Simulation summary

When a Ga atom (bonded to 4 O; 3.00 Å from the defect) at interstitial H (charge -1; as H on metal; nearest metals Zn at 1.6 Å, In at 2.1 Å, Ga at 2.3 Å, Ga at 2.9 Å and Ga at 3.0 Å) in a-InGaZnO4 cooled at a rate of 270 × 10¹² K/s is calculated with DFT (r2SCAN) (remark: not checked against measurements; a learned potential made the glass; usually not the lowest form at this charge; without the cell's charged background, about 0.2 eV higher per unit of positive charge; with the core hole its sign may differ), the initial-state Ga 1s binding-energy shift (relative to its element's mean in the defect-free film) is 0.06 eV and the initial-state Ga 1s binding-energy shift (relative to the same atom without the defect) is -0.02 eV.
When a Ga atom (bonded to 4 O; 3.76 Å from the defect) at an O vacancy holding one H (charge -1; as H on metal; the missing O was bonded to 2 Ga and 1 Zn; nearest metals Ga at 1.3 Å, Ga at 2.0 Å, Zn at 2.1 Å, Ga at 3.1 Å and Ga at 3.3 Å) in amorphous Ga-Zn oxide (Ga:Zn = 2:1) is calculated with DFT (r2SCAN) (remark: not checked against measurements; a learned potential made the glass; metals trap two of the electrons, and in HSE06 such forms are almost never as stable as charge +1; without the cell's charged background, about 0.2 eV higher per unit of positive charge; with the core hole its sign may differ), the initial-state Ga 1s binding-energy shift (relative to its element's mean in the defect-free film) is 0.02 eV and the initial-state Ga 1s binding-energy shift (relative to the same atom without the defect) is 0.24 eV.
When a Ga atom (bonded to 5 O; 3.34 Å from the defect) at an O vacancy holding one H (charge +1; as H on metal; the missing O was bonded to 3 Ga; nearest metals Ga at 1.8 Å, Ga at 2.2 Å, Ga at 2.4 Å, Ga at 3.3 Å and Ga at 3.5 Å) in amorphous gallium-zinc oxide (5:1 Ga:Zn) is calculated with DFT (r2SCAN) (remark: not checked against measurements; a learned potential made the glass; without the cell's charged background, about 0.2 eV higher per unit of positive charge; with the core hole its sign may differ), the initial-state Ga 1s binding-energy shift (relative to its element's mean in the defect-free film) is 0.35 eV and the initial-state Ga 1s binding-energy shift (relative to the same atom without the defect) is 0.18 eV.
We ran DFT (r2SCAN) on a Ga atom (bonded to 4 O; 3.21 Å from the defect) at an O vacancy holding one H (charge +1; as H on metal; the missing O was bonded to 3 Ga; nearest metals Ga at 1.8 Å, Ga at 2.0 Å, Ga at 2.3 Å, Ga at 3.1 Å and Ga at 3.2 Å) in glassy Ga2O3 (remark: not checked against measurements; a learned potential made the glass; without the cell's charged background, about 0.2 eV higher per unit of positive charge; with the core hole its sign may differ) and found that its initial-state Ga 1s binding-energy shift (relative to its element's mean in the defect-free film) is 0.04 eV and its initial-state Ga 1s binding-energy shift (relative to the same atom without the defect) is 0.03 eV.